low-density a-InGaZnO4 (ρ = 4.75 g/cm³), O atom (of a hydroxyl; neighbours Zn at 2.02 Å (which has 4 O), In at 2.09 Å (5 O); H at 0.982 Å; 0.98 Å from the defect) at interstitial H (charge -1; as a hydroxyl; nearest metals Zn at 2.4 Å, In at 2.6 Å, In at 2.6 Å, In at 2.9 Å and Zn at 3.2 Å)
functional: DFT-r2SCAN
remark: such values missed their lab check; a learned potential made the glass; it may ionize in a larger cell; metals trap two of the electrons, and in HSE06 such forms are almost never as stable as charge +1
C_Q(¹⁷O): -5.47 MHz
electric field gradient asymmetry parameter: 0.82

amorphous silicon nitride with excess silicon and 13 at.% incorporated H (SiN:H, simulated as Si52N56H16), reaction Si-Si + H2O → Si-OH + H-Si of one molecule with one Si-Si bond, at a 2.58 Å bond chosen as representative, where the Si under attack is bound to 3 N and 1 Si and the departing Si to 3 N and 1 Si, the latter's back bonds at 100°, 117° and 123° to the bond
functional: rev-vdW-DF2 on r2SCAN+rVV10 geometries
remark: not checked against measurements; the glass is a bond-switching model
pre-reactive complex energy relative to the separated reactants (free molecule and empty glass): 0.27 eV

gas-phase dissociative electron attachment e⁻ + ZnMe(NHtBu) → ZnMe + NHtBu⁻
functional: r2SCAN-D4//ωB97X-D3(BJ)
remark: not checked against measurements
thermochemical threshold at 0 K: 2.54 eV

the gas-phase reaction Te(NMe2)2 → TeH(NMe2) + MeN=CH2
functional: PBE0-D3(BJ)
absolute value of the TS imaginary frequency: 646 cm^-1
RTS(C-H) for bond breaking: 1.354 Å
RTS(Te-N) for bond breaking: 2.629 Å
d(Te-H) of the forming bond in the transition state: 1.936 Å

reaction N2H4* → NH2NH* + H* on Ru(0001) precovered with 0.6 cymene per nm², 1.59 nm² cell, cymene: p-cymene
functional: r2SCAN+rVV10//rev-vdW-DF2
remark: the same calculation in rev-vdW-DF2 missed its lab check on clean surfaces' barriers; any barrier to entering the layer is left out
transition-state energy relative to the gas-phase reactant: -0.70 eV

surface-bound H atom on Al-terminated Al3Ta(110)
functional: rev-vdW-DF2
net atoms-in-molecules (AIM) charge of the adsorbate: -0.85 e
work function change upon adsorption at one adsorbate per 1.4 nm²: 0.07 eV
highest-frequency harmonic mode of the adsorbate: 1109 cm^-1

indium nitride [#186], (0001) intrinsic stacking fault with ...ABABCBCB... stacking, 3% tensile strain normal to the plane, including the work done against the constant normal stress
functional: DFT-r2SCAN
dilatation normal to the fault plane: 0.013 Å
electron potential energy discontinuity at the fault, positive if higher on the cation-face side: -0.070 eV

initially unpassivated, dimerized germanium (100) in the buckled p(2×2) structure, after adsorbing 6.3 hydrogen atoms per nm², removal of one surface atom as GeH2(g), 1.28 nm² slab cell
functional: rev-vdW-DF2//r2SCAN+rVV10
remark: not checked against measurements; an upper bound
energy cost of removal at the easiest site found, with any ligands abstracted from the surface: 4.26 eV

parkerite-type Ni3Bi2S2, r2SCAN-relaxed structure, c < b < a
functional: PBEsol + Boltzmann transport with a constant relaxation time
remark: the same calculation in r2SCAN missed its lab check on Hall coefficients for a constant mean free path
ordinary Hall coefficient R0 in the weak-field limit at 295 K, averaged over directions (negative for electron-like carriers): 3.22 ×10⁻¹⁰ m³/C

reaction MoH2(EtCp)2(g) + 7 N2H4(g) → Mo(s) + 14 HCN(g) + 17 H2(g)
functional: RPBE//rev-vdW-DF2
remark: this method missed its lab check, putting depositions too far uphill
ΔE_elec of reaction: 14.58 eV
Gibbs free energy of reaction at 200 °C and 1 bar partial pressure of each gas: -5.37 eV
Gibbs free energy of reaction at 300 °C and 1 bar partial pressure of each gas: -8.59 eV
Gibbs free energy of reaction at 400 °C and 1 bar partial pressure of each gas: -11.86 eV

c-Ge (Fd-3m) at a substitutional Bi doping level of 3.4×10²⁰ cm⁻³ (atomic fraction 0.781%), periodic arrangement of neutral dopant atoms, undoped bulk r2SCAN cell dimensions, without spin-orbit coupling, E_CBM evaluated at L
functional: HSE06 on r2SCAN geometries
remark: not checked against measurements
rigid-band EF − E_CBM of the pure host at equal electron concentration: 0.293 eV
DOS(EF) of the pristine host under equivalent rigid-band electron doping: 2e+21 per eV per cm³

bare Cu(111) slab, inhibitor layer of thiophene (bound by thiophene → C4H3S* + ½ H2), 1.48 nm² surface unit cell, packing density 0.7 molecules/nm²
functional: r2SCAN+rVV10
vdW surface coverage fraction: 0.18
maximum opening diameter: 9.2 Å
mean height of the topmost atoms of the molecules above the surface: 4.1 Å

monoclinic hafnium oxide, vanadium-for-hafnium substitution, q = +1
functional: DFT-HSE06
distance between V and its nearest O neighbour: 1.72 Å
bond-stretching force constant k between V and its nearest O neighbor: 19.5 eV/Å²
d(V–O) for the 2nd closest O atom: 1.77 Å
k_stretch(V–O) for the 2nd closest O atom to V: 11.6 eV/Å²
distance between V and its 3rd closest O neighbor: 1.92 Å
spring constant for stretching between vanadium and the 3rd closest oxygen atom: 3.1 eV/Å²

indium arsenide [#216], (110) slab, bulk cleaved between layers separated by 2.16 Å, 19.4 Å slab with In and As in each outermost layer, after relaxation in the 1×1 cell, In lying 2.31 Å inward of the outermost atom
functional: DFT-r2SCAN
outward displacement from the ideal bulk position: 0.10 Å
in-plane displacement from the bulk position: 0.02 Å
Bader charge: 0.79 e
shortest In-As interatomic distance: 2.651 Å

step in which adsorbed WF6 and adsorbed SiI3 react to give adsorbed WF5 and adsorbed SiFI3 on Si-terminated tetragonal WSi2(112)
functional: rev-vdW-DF2
remark: this method puts whole depositions too far uphill
surface reaction energy ΔE, each adsorbate in its own cell: 0.18 eV

native oxide of tungsten, modeled as amorphous WO3 with 4.1 OH per nm², reaction MoO2Cl2 → MoO2Cl* + Cl*, in-plane cell area 1.46 nm²
functional: r2SCAN+rVV10
remark: one patch of a glass that a learned potential made; the saddle may be that of another motion
dTS(Mo–O) of the bond formed in the reaction: 1.87 Å
dTS(Cl–W) of the bond formed in the reaction: 2.37 Å
dTS(Mo–Cl) of the bond cleaved in the reaction: 3.33 Å
lower bound on the imaginary frequency of the transition state: 16 cm^-1